First-principles data

harmonic transition-state theory on rev-vdW-DF2 gives MoO(OH)(ads) → MoO2(ads) + H(ads) on the Mo(110) surface (remark: this method missed its lab check on barriers) a log10 of the forward rate coefficient in s⁻¹ at 200 °C of 7.9, a log10 of the forward rate coefficient in s⁻¹ at 300 °C of 8.8, a log10 of the forward rate coefficient in s⁻¹ at 400 °C of 9.5 and a log10 of the reverse rate coefficient in s⁻¹ per surface site at 300 °C, for unit coverages of the reacting species of -0.2.

RPBE//r2SCAN+rVV10 gives the reaction AsH2C(CH3)3(g) → AsHC(CH3)3* + H* (dissociative adsorption) at two bonded surface atoms (bare Si and bare Si) on otherwise H-covered Si(110) (1.25 nm² cell) (remark: not checked against measurements) an energy of adsorption before reaction, with negative values for bound states of -0.25 eV, a reaction energy ΔE, separated reactants → product of -1.34 eV and a reaction energy relative to the separated reactants, product at the best site found of -1.64 eV.

optB88-vdW//r2SCAN+rVV10 predicts that tetrakis(tert-butoxo)hafnium adsorbed on a full inhibitor layer of trimethoxy(propyl)silane (bound by Si(nPr)(OMe)3 + H* → SiC5H13O2* + CH4O; 2.8 per nm²) on amorphous SiO2 with 4.1 OH per nm² (1.45 nm² cell) (remark: not checked against measurements; one patch of a glass that a learned potential made; the slab has a lower form) has a molecular E_ads, negative for exothermic adsorption of -1.26 eV.

B3LYP-D4/C-PCM predicts that Ge-Si bond oxidation in an aqueous medium with HO2⁻ as the oxidant (SiGe represented by a GeH(SiH3)(OH)-SiH3 cluster) (stepwise oxidation mechanism, 3 additional explicit waters, etchant concentration 1 mol/L) (remark: this method missed its lab check; ωB97M-V's barriers for Ge and SiGe are far above those from measured etch rates) has a free energy rise between the two structures that determine the ωB97M-V barrier (25 °C) of 27.5 kJ/mol.